Calculated properties

* (101)-oriented Ta4FePt surface (P4/mcc, no. 124), 7.9 Å film: DFT (r2SCAN) theoretical VBM–CBM gap 0.00 eV
* Pt5Al (P4/mmm, no. 123), neutral platinum vacancy (V_{Pt}) (site 2 of 3), 54-atom cell: DFT (r2SCAN) average outward displacement of the defect's nearest neighbors -0.059 Å, displacement d_max of the most displaced host atom 0.113 Å
* Ti4Pt3NiGe4 (Amm2, no. 38), phosphorus on the germanium site (P_{Ge}) (next to 4 Pt), 1 in 8: SOGGA11 (remark: doubtful: it includes the strain energy of another functional's geometry) ΔE_sub 0.60 eV
* MgCrO3 (R-3, no. 148), bismuth on the chromium site (Bi_{Cr}), 1 in 8: DFT (r2SCAN) ΔE_sub 3.32 eV
* ordered Hf0.25Zr0.75 (Pmm2, no. 25), neutral hafnium-on-zirconium antisite defect (Hf_{Zr}) (site 2 of 3), 32-atom cell, Zr-rich: DFT-PBEsol defect formation enthalpy ΔH_f -0.01 eV
* ZrS3 (P2_1/m, no. 11), cobalt on the sulfur site (Co_{S}) (site 1 of 3), 1 in 24: HSEsol theoretical occupied-unoccupied gap 0.581 eV, total magnetization of the cell 1 μ_B, highest spin magnetic moment among all atomic sites 1.619 μ_B
* (11-20)-oriented Co3Cu surface (R-3m, no. 166), 3.7 Å film: AM05 work function 4.10 eV
* CaMg2Cu2 (C2/m): DFT (r2SCAN) enthalpy of formation -0.08 eV per atom
* Mg2BeCd3Te6 (P3m1, no. 156), neutral tellurium-on-beryllium antisite defect (Te_{Be}), 48-atom cell: DD-RSH-CAM (remark: doubtful) theoretical largest energy gap near the Fermi level 0.932 eV, theoretical occupied-unoccupied gap 0.932 eV
* (11-20)-oriented ordered LiBa0.5Ca0.5P surface (P-3m1, no. 164), 6.6 Å film: DFT (LDA) theoretical minimum direct band gap 0.811 eV
* ordered BaMgSi0.25Ge0.75 (Pm, no. 6): DFT-PBEsol average volume per atom 27.4 Å3/atom
* BaZn3Ga4 (P4/mmm, no. 123), neutral barium vacancy (V_{Ba}), 32-atom cell, from the pure elements: DFT-PBEsol defect formation enthalpy ΔH_f 3.41 eV
* Pt2Ni3Sn4 (P3m1, no. 156): DFT (r2SCAN) theoretical VBM–CBM gap 0.00 eV
* (001)-oriented ZnVO3 surface (P-1, no. 2), 10.0 Å film: r2SCAN+rVV10 (remark: doubtful: it includes the strain energy of another functional's geometry) surface energy γ 0.65 J/m2
* WC-type TaN, arsenic on the nitrogen site (As_{N}), 1 in 18: r2SCAN+SOC (remark: doubtful: it includes the strain energy of another functional's geometry) ΔE_sub 5.27 eV
* KMnCl3 (P2_1/m, no. 11): MACE-MPA-0 (machine-learned potential) (remark: not the ground state) G_Hill 5.65 GPa, E_Hill 14.74 GPa, ν_H 0.304, longitudinal sound velocity v_l (polycrystalline) 3.123 km/s, transverse wave speed c_T in a polycrystalline solid 1.657 km/s, elastic Debye temperature θ_D 173.0 K
* ordered In0.5Al0.5Cl3 (C2, no. 5), nanosheet, 3 layers: rVV10 cleavage energy 0.24 J/m2
* (110)-oriented LiMoOsAl surface (F-43m, no. 216), 10.6 Å film: DFT-PBEsol DOS within ~0.2 eV of E_F 0.645 states/eV per atom
* Mn4Co5Ni (P4/mmm): DFT-PBEsol theoretical VBM–CBM gap 0.00 eV
* (110)-oriented V2Sn surface (I4/mmm, no. 139), 11.4 Å film: DFT-PBEsol DOS within ~0.2 eV of E_F 1.155 states/eV per atom
* Ga4N3As (Pm), neutral N vacancy (site 4 of 6), 32-atom cell: DFT-PBEsol DOS within ~0.4 eV of E_F 0.123 states/eV per atom
* Au5Ag6Sn (Immm, no. 71), neutral gold vacancy (V_{Au}) (site 2 of 3), 36-atom cell, from the pure elements: DFT-PBEsol defect formation enthalpy ΔH_f 0.99 eV
* (10-10)-oriented Hf2Ni4ZnAl surface (P-3m1, no. 164), 10.5 Å film: DFT (r2SCAN) surface energy γ 2.59 J/m2
* (110)-oriented Zr3AuC surface (Cmcm, no. 63), 6.5 Å film: hybrid DFT (HSE06) (remark: doubtful: it includes the strain energy of another functional's geometry) surface energy γ 2.09 J/m2
* InRhF6 (C2/m, no. 12): r2SCAN-L (remark: doubtful) reciprocal of the direction-averaged inverse hole effective mass 8.092 m_0
* (10-10)-oriented MnSn surface (P6/mmm, no. 191), 7.7 Å film: DFT-PBEsol net spin moment 1.30 Bohr magnetons per atom
* rock-salt LaSb (Fm-3m), neutral La vacancy, 32-atom cell: hybrid DFT (HSE06) DOS within ~0.4 eV of E_F 0.305 states/eV per atom
* Mo2Ru3Co3 (P-6m2, no. 187): DFT-PBEsol DOS within ~0.4 eV of E_F 0.945 states/eV per atom
* CsGdS2 (P6_3/mmc, no. 194), chlorine on the sulfur site (Cl_{S}), 1 in 16: hybrid DFT (HSE06) (remark: doubtful) total magnetization of the cell 56.5 μ_B, highest spin magnetic moment among all atomic sites 6.894 μ_B
* ω-WB2, aluminum on the boron site (Al_{B}) (site 2 of 3), 1 in 32: r2SCAN+D3(BJ)-ATM DOS within ~0.4 eV of E_F 0.262 states/eV per atom
* Ti2IrGe2 (P4/mnc), (101) surface, 9.6 Å film: hybrid DFT (HSE06) DOS within ~0.2 eV of E_F 0.411 states/eV per atom
* Ti2Sn3Se10 (C2/m, no. 12): rVV10 average volume per atom 25.4 Å3/atom